formula & symmetry & functional & magnetic moment [μB per atom] \\
\hline
ordered Zr0.5Ti0.5Fe & Fm-3m & r²SCAN & 0.35 \\
Sr2AgCuF8 & P-1 & r²SCAN+U & 0.00 \\